Within r²SCAN+D3(BJ), Al4YSr [No. 216] is found to have a formation energy from the elements of -0.40 eV/atom. Within PET-MAD-S 1.6 (machine-learned potential), PbZnCuAgTe4 [No. 82] is found to have a formation energy from the elements of -0.25 eV/atom. HgMg6O7 [No. 139] was studied in PBEsol, where its formation energy from the elements equals -2.36 eV/atom. WMoS4 [R3m] was studied in r2SCAN (remark: doubtful: it includes the strain energy of another functional's geometry), where its formation energy from the elements equals -0.94 eV/atom. Within LDA, ZrTi2S4Se2 [No. 156] is found to have a formation energy from the elements of -1.40 eV/atom. GaCdZnNaO4 [No. 82] was studied in PBEsol, where its formation energy from the elements equals -1.58 eV/atom. Within MACE-MPA-0 (machine-learned potential), ordered Mg0.5Zn0.5Ti [No. 99] (remark: doubtful: it relaxed to a cell whose proportions differ from the given one's by over 8%) is found to have a formation energy from the elements of -0.08 eV/atom. MgH2 [Fm-3m] was studied in LDA, where its formation energy from the elements equals -0.21 eV/atom. Experimentally, MgH2 (rutile, P42/mnm) has a formation enthalpy of -75.3 kJ/mol. Pd3Si [No. 221] was studied in LDA, where its formation energy from the elements equals -0.48 eV/atom. When Pd3Si (Pnma) is measured, the formation enthalpy is -252.3 kJ/mol. Within SCAN, AlCuNiZr [No. 216] is found to have a formation energy from the elements of -0.58 eV/atom. Within r2SCAN, Zr2AgIn [P4/mmm] is found to have a formation energy from the elements of -0.23 eV/atom. Within r2SCAN, AgCaP [No. 194] is found to have a formation energy from the elements of -0.85 eV/atom. In2AsAlSb4 [No. 6] was studied in r2SCAN, where its formation energy from the elements equals -0.07 eV/atom. Nb3Ru [P4/mmm] was studied in r2SCAN, where its formation energy from the elements equals -0.25 eV/atom. AgCu2K3C6 [No. 12] was studied in r²SCAN+D4, where its formation energy from the elements equals 0.26 eV/atom. Within PBEsol, Li2SiSSe2 [No. 44] is found to have a formation energy from the elements of -0.88 eV/atom.